With DFT-LDA, we obtain for a thin film exposing the (0001) face of Co₂Fe₃ (film thickness ~8 Å, {111}-oriented with respect to the parent cubic axes, Ni in place of the outermost Co) a density of electronic states g(E) within roughly 0.2 eV on either side of the Fermi level of 0.989 states/eV per atom, an electron spin polarization in an energy window around EF of -65.73 % and a largest atomic spin magnetic moment of 2.697 μB.
Calculations on the (11-20) facet of L1₁-ordered CuPt (5.5 Å thick) with DFT (PBE) (remark: doubtful) yield a density of electronic states g(E) within roughly 0.2 eV on either side of the Fermi level of 0.726 states/eV per atom.
Calculations on the (0001) surface of FeCo2 (space group P-3m1) (18.5 Å film) with rSCAN yield a density of electronic states g(E) within roughly 0.2 eV on either side of the Fermi level of 0.872 states/eV per atom, an electron spin polarization in an energy window around EF of -69.35 % and a largest atomic spin magnetic moment of 2.860 μB.
With r2SCAN meta-GGA, we obtain for the (001) surface of Fe (space group Fm-3m) (3.4 Å film) (remark: doubtful) a density of electronic states g(E) within roughly 0.2 eV on either side of the Fermi level of 2.253 states/eV per atom.
Calculations on a thin film exposing the (100) face of GeNi (thickness ≈ 8 Å, Al substituted for the outermost Ge) with DFT-LDA (remark: doubtful) yield a density of electronic states g(E) within roughly 0.2 eV on either side of the Fermi level of 0.545 states/eV per atom.
With DFT (PBEsol), we obtain for the (11-20) facet of trigonal Co₂NiSi₆ (space group P-3m1) (5.6 Å thick) a density of electronic states g(E) within roughly 0.2 eV on either side of the Fermi level of 0.531 states/eV per atom.
With DFT (PBE), we obtain for the (110) surface of TaCo2Al (space group P4/mmm) (7.9 Å film) a density of electronic states g(E) within roughly 0.2 eV on either side of the Fermi level of 1.019 states/eV per atom.
With DFT (PBE), we obtain for the (010) surface of Pt5NiGe3Si (space group Amm2) (5.2 Å film) a density of electronic states g(E) within roughly 0.2 eV on either side of the Fermi level of 0.440 states/eV per atom.
Calculations on the (010) facet of orthorhombic Ni₃Pd₂PtSi₃ (space group Amm2) (15.7 Å thick) with DFT (PBEsol) yield a density of electronic states g(E) within roughly 0.2 eV on either side of the Fermi level of 0.297 states/eV per atom.
With DFT (PBE), we obtain for trigonal FeNiPt (space group P3m1) a density of electronic states g(E) within roughly 0.2 eV on either side of the Fermi level of 0.896 states/eV per atom, an average Fermi velocity of 3.930 10⁵ m/s, an electron spin polarization in an energy window around EF of -58.97 % and a largest atomic spin magnetic moment of 2.830 μB.
With DFT (PBEsol), we obtain for the (110) facet of monoclinic AgAl₃Cu₂ (space group P2/m) (7.1 Å thick) a density of electronic states g(E) within roughly 0.2 eV on either side of the Fermi level of 0.266 states/eV per atom.
Calculations on the (010) surface of Ta2NbN3 (space group Amm2) (4.4 Å film) with r2SCAN meta-GGA yield a density of electronic states g(E) within roughly 0.2 eV on either side of the Fermi level of 0.888 states/eV per atom.
Calculations on a thin film exposing the (100) face of Co₅Fe₂ (~8 Å slab cut parallel to the {310} planes of the cubic parent structure) with DFT (PBE) yield a density of electronic states g(E) within roughly 0.2 eV on either side of the Fermi level of 1.193 states/eV per atom, an electron spin polarization in an energy window around EF of -72.70 % and a largest atomic spin magnetic moment of 2.920 μB.
With DFT (PBE), we obtain for monoclinic IrPtSi₂ (space group P2₁/m) a density of electronic states g(E) within roughly 0.2 eV on either side of the Fermi level of 0.136 states/eV per atom.
With DFT-LDA, we obtain for B27-BTi a density of electronic states g(E) within roughly 0.2 eV on either side of the Fermi level of 0.500 states/eV per atom.
Calculations on the (110) facet of tetragonal Rh₂TiW (space group P4/mmm) (5.9 Å thick) with rev-vdW-DF2 yield a density of electronic states g(E) within roughly 0.2 eV on either side of the Fermi level of 0.975 states/eV per atom.